Calculated properties

hafnium bismuth arsenide Hf6Bi2As (space group P-62m), on the lattice of Hf6Sb2As by r2SCAN → mean distance to the nearest neighbour 2.776 Å, mean distance from the Bi site to its 9 nearest neighbours 2.989 Å
SrAu2GeO4 (space group I222) by PBEsol (remark: doubtful) → mean distance to the nearest neighbour 1.955 Å, lattice constant a 5.673 Å, mean distance from the O site to its 2 nearest neighbours 1.926 Å
rubidium nickel fluoride (space group Pm-3m), on the lattice of KNiF3 by r2SCAN → mean distance to the nearest neighbour 2.162 Å, mean distance from the Rb site to its 12 nearest neighbours 2.824 Å
InSbSTe2 (space group Imm2), on the lattice of BiSbSTe2 by PBEsol → mean distance to the nearest neighbour 2.912 Å, mean distance from the In site to its 6 nearest neighbours 3.061 Å
cobalt tungsten silicide Co2WSi3 (space group P-4m2), +1.6% biaxial strain in the (001) plane, other dimensions held by HSE06 → mean distance to the nearest neighbour 2.365 Å, shortest distance from Si to its first shell of neighbours 2.357 Å, longest distance from Si to its first shell of neighbours 2.379 Å
Hg-Ag compound Hg4Ag (space group I4/m) by r2SCAN (remark: doubtful) → mean distance to the nearest neighbour 3.047 Å, lattice constant a 6.977 Å, lattice constant c 4.749 Å
cadmium tin zinc oxide CdSnZn2O4 (space group P2/m), on the lattice of MgSnZn2O4 by r2SCAN → mean distance to the nearest neighbour 2.108 Å, mean distance from the Cd site to its 6 nearest neighbours 2.315 Å
LiLuNiPb (space group F-43m), +1.5% biaxial strain in the (001) plane, other dimensions held by HSE06 → mean distance to the nearest neighbour 2.854 Å, shortest distance from Li to its first shell of neighbours 2.854 Å, longest distance from Li to its first shell of neighbours 2.854 Å
Sc-Ir-Co compound Sc6IrCo5 (space group Cmmm), +4.5% uniaxial strain along [001], other dimensions held by PBEsol → mean distance to the nearest neighbour 2.706 Å, shortest distance from Sc to its first shell of neighbours 2.701 Å, longest distance from Sc to its first shell of neighbours 3.289 Å
strontium copper selenide SrCu2Se4 (space group I41/a), +3.6% biaxial strain in the (001) plane, other dimensions held by r2SCAN → mean distance to the nearest neighbour 2.495 Å, shortest distance from Se to its first shell of neighbours 2.368 Å, longest distance from Se to its first shell of neighbours 2.456 Å
GdY2Ag3In3 (space group Amm2), +1% biaxial strain in the (001) plane, other dimensions held by PBEsol → mean distance to the nearest neighbour 2.930 Å, shortest distance from In to its first shell of neighbours 2.822 Å, longest distance from In to its first shell of neighbours 3.470 Å
ordered YTa0.5Nb0.5Sn (space group P-4m2), +3% shear strain between [110] and [001] by r2SCAN → mean distance to the nearest neighbour 2.965 Å, shortest distance from Ta to its first shell of neighbours 2.922 Å, longest distance from Ta to its first shell of neighbours 3.000 Å
titanium chromium arsenide TiCrAs2 (space group Pmc21), on the lattice of TiMoAs2 by PBEsol → mean distance to the nearest neighbour 2.470 Å, mean distance from the Cr site to its 6 nearest neighbours 2.516 Å
C40 tantalum disilicide, +1.5% biaxial strain in the (0001) plane, other dimensions held by r2SCAN → mean distance to the nearest neighbour 2.577 Å, shortest distance from Ta to its first shell of neighbours 2.617 Å, longest distance from Ta to its first shell of neighbours 2.877 Å
LiAgB2S4 (space group I-4), +2.25% shear strain between [110] and [001] by HSE06 → mean distance to the nearest neighbour 2.070 Å, shortest distance from Li to its first shell of neighbours 2.443 Å, longest distance from Li to its first shell of neighbours 2.460 Å
AuS (space group P21/c) by r2SCAN (remark: doubtful: two programs disagree under PBEsol) → mean distance to the nearest neighbour 2.331 Å
gallium aluminum phosphide Ga2Al5P7 (space group R3m), +2% uniaxial strain along [11-20], other dimensions held by HSE06 → mean distance to the nearest neighbour 2.375 Å, shortest distance from P to its first shell of neighbours 2.373 Å, longest distance from P to its first shell of neighbours 2.392 Å
C4Cl3CoO4Pb (space group R3), on the lattice of C4Cl3CoO4Ge by HSE06+D3 → mean distance to the nearest neighbour 1.584 Å, mean distance from the Pb site to its 4 nearest neighbours 2.464 Å
rhodium zinc arsenide Rh4Zn3As (space group I4/mmm), on the lattice of Rh4Zn3Sb by r2SCAN → mean distance to the nearest neighbour 2.611 Å, mean distance from the As site to its 8 nearest neighbours 2.605 Å
Pt3CuGe6 (space group R-3m), +3% uniaxial strain along [0001], other dimensions held by r2SCAN → mean distance to the nearest neighbour 2.584 Å, shortest distance from Pt to its first shell of neighbours 2.532 Å, longest distance from Pt to its first shell of neighbours 2.741 Å
Ru-Ag-Cu compound Ru2AgCu5 (space group P3m1), on the lattice of Ru2NiCu5 by r2SCAN → mean distance to the nearest neighbour 2.502 Å, mean distance from the Ag site to its 12 nearest neighbours 2.664 Å
W-Ta-Ni compound W2Ta3Ni (space group P4/mmm), +6.75% shear strain between [001] and [100] by r2SCAN → mean distance to the nearest neighbour 2.657 Å, shortest distance from W to its first shell of neighbours 2.572 Å, longest distance from W to its first shell of neighbours 2.834 Å
Pt-Au-Ag compound PtAuAg2 (space group R-3m), +2.4% uniaxial strain along [0001], other dimensions held by r2SCAN → mean distance to the nearest neighbour 2.841 Å, shortest distance from Ag to its first shell of neighbours 2.841 Å, longest distance from Ag to its first shell of neighbours 2.996 Å
lithium barium niobium oxide Li2BaNb2O7 (space group I4/mmm), on the lattice of Li2SrNb2O7 by r2SCAN → mean distance to the nearest neighbour 2.032 Å, mean distance from the Ba site to its 12 nearest neighbours 2.818 Å